AlCu2Ag (P3m1), lattice parameters set to AgCu2Sn values | r2SCAN (remark: doubtful) | electronic density of states near the Fermi level (within about 0.4 eV) 0.265 states/eV per atom
MnCuMg14O16 (P4/mmm), (001) plane strained biaxially by -1.6% | r2SCAN | electronic density of states near the Fermi level (within about 0.4 eV) 0.081 states/eV per atom | spin polarisation in the vicinity of the Fermi level 22.62 % | largest local spin magnetic moment μ_spin 3.819 μ_B
Fe3Pt6Ni2Ag (C2/m), +2.4% biaxial strain in the (010) plane | PBE | electronic density of states near the Fermi level (within about 0.4 eV) 0.939 states/eV per atom | spin polarisation in the vicinity of the Fermi level -51.97 % | largest local spin magnetic moment μ_spin 3.238 μ_B | strain energy 17.07 meV atom⁻¹ | avg. in-plane stress (+ = tension) 7.849 GPa
TiZr4HfN6 (Cm), (100) plane strained biaxially by -1.2% | PBE | electronic density of states near the Fermi level (within about 0.4 eV) 0.299 states/eV per atom | strain energy 4.829 meV atom⁻¹ | avg. in-plane stress (+ = tension) -5.537 GPa
MoWTe4 (Pm), (001) plane strained biaxially by +3% | LDA | electronic density of states near the Fermi level (within about 0.4 eV) 0.375 states/eV per atom
AlCuTa (Amm2), at 6 GPa | r²SCAN+SOC | electronic density of states near the Fermi level (within about 0.4 eV) 0.512 states/eV per atom
Sn3Cu2Au (P-3m1) | LAK | electronic density of states near the Fermi level (within about 0.4 eV) 0.335 states/eV per atom
TaVO4 (I-4m2), AFM, alternating (001) planes | r2SCAN (remark: doubtful) | electronic density of states near the Fermi level (within about 0.4 eV) 0.236 states/eV per atom
TaNbTiVO8 (Cm) | LDA | electronic density of states near the Fermi level (within about 0.4 eV) 0.410 states/eV per atom | spin polarisation in the vicinity of the Fermi level 48.07 % | largest local spin magnetic moment μ_spin 1.281 μ_B
W3VS7Se (P3m1), lattice parameters set to NbW3S7Se values | revTPSS | electronic density of states near the Fermi level (within about 0.4 eV) 0.139 states/eV per atom | spin polarisation in the vicinity of the Fermi level -34.55 % | largest local spin magnetic moment μ_spin 0.811 μ_B
TiW2HfO8 (Pmmm), (010) plane strained biaxially by -2.4% | r2SCAN | electronic density of states near the Fermi level (within about 0.4 eV) 0.542 states/eV per atom | strain energy 25.96 meV atom⁻¹ | avg. in-plane stress (+ = tension) -15.76 GPa
C5Si7 (P3m1), at 1.5 GPa | vdW-DF | electronic density of states near the Fermi level (within about 0.4 eV) 0.173 states/eV per atom
Bi3K4 (Cmcm) | PBE+D3(BJ) | electronic density of states near the Fermi level (within about 0.4 eV) 0.402 states/eV per atom
MoZrN2 (P3m1) | SCAN | electronic density of states near the Fermi level (within about 0.4 eV) 0.378 states/eV per atom
In4AgNi6Pd (Pmm2), (001) plane strained biaxially by +1.5% | PBE | electronic density of states near the Fermi level (within about 0.4 eV) 0.764 states/eV per atom | strain energy 4.002 meV atom⁻¹ | avg. in-plane stress (+ = tension) 2.362 GPa
Cu2NiSe3 (P-6m2) | r2SCAN | electronic density of states near the Fermi level (within about 0.4 eV) 0.579 states/eV per atom | spin polarisation in the vicinity of the Fermi level -40.47 % | largest local spin magnetic moment μ_spin 0.847 μ_B